Simulation summary

## reaction Ru(EtCp)(dmpd)(g) + 28 O3(g) → Ru(s) + 14 CO2(g) + 10 H2(g) + 28 O2(g), dmpd: 2,4-dimethylpentadienyl
CCSD(T) with measured sublimation enthalpies results
reaction enthalpy at 298 K: -100.10 eV